{"compound": "B6As3PSb2", "space_group": "P1", "method": "optB86b-vdW", "remark": "doubtful: it includes the strain energy of another functional's geometry", "energy of mixing from B3As2Sb and B3P2Sb in the Imm2 structure [meV/atom]": 2.861}